Computed values

| formula | symmetry | functional | remark | result |
|---|---|---|---|---|
| Ca5YGe3 | Pnma, no. 62 | r2SCAN meta-GGA | - | volume 27.8 Å³/atom |
| Mg11Cd6Zn12SnSe30 | P1, no. 1 | HSEsol | - | density 4.66 g/cm³ |
| LiLa3GeS7 | P63, no. 173 | r²SCAN+rVV10 | - | volume 22.5 Å³/atom |
| K5LiIn2NHS5 | P1, no. 1 | r²SCAN+rVV10 | - | shear modulus 11 GPa; Young's modulus 28 GPa |
| Sc2TiO5 | C2/c, no. 15 | r2SCAN meta-GGA | - | electronic permittivity 4.97; lowest optical vibration at Γ -96 cm⁻¹; highest vibration at Γ, with the longitudinal shift 811 cm⁻¹ |
| Li2Cd3SnP4 | I-42m | r²SCAN+rVV10 | - | shear modulus 36 GPa; Young's modulus 91 GPa |
| BaTa2O6 | P63/mcm, no. 193 | r2SCAN meta-GGA | without LO-TO splitting | top optical phonon 774 cm-1 |
| PbBi2O4 | P2, no. 3 | optB86b-vdW | - | volume 18.2 Å³/atom |
| Tl2WO4 | P-3m1, no. 164 | HSE06 hybrid DFT | - | computed least direct gap 4.24 eV |
| BeSiAs2(001) | P21, no. 4 | r2SCAN meta-GGA | - | surface energy 0.77 J/m2 |
| AgTa3V2O13 | Cm, no. 8 | r²SCAN+rVV10 | - | elongation of the equilibrium shape 1 |
| Cr3Mo2O12(101) | Pbcn, no. 60 | r2SCAN meta-GGA | - | surface energy 0.78 J/m2 |